DFT results

Q: What does RPBE give for ruthenium at the Σ17 (530)[001] symmetric tilt boundary of bcc Mo (A = 0.87 nm² per solute) (remark: the same calculation in r2SCAN missed its lab check)?
A: The E$_{seg}$ at the most favorable segregation site, relative to a substitutional site in bulk Mo (negative if bound) is -1.02 eV.